Simulation summary

r²SCAN+rVV10 predicts that P63mc InN(10-10) on Pbca PdS2(001) has an ideal work of separation of 0.662 J m-2, a minimum interfacial distance of 1.67 Å and an interface dipole barrier of -0.419 eV.

r²SCAN+rVV10 predicts that a PbS(110) [Fm$\bar{3}$m]/Y$_{2}$O$_{3}$(110) [Ia$\bar{3}$] junction has an ideal work of separation of 0.794 J m-2, a minimum interfacial distance of 2.27 Å and an interface dipole barrier of 0.981 eV.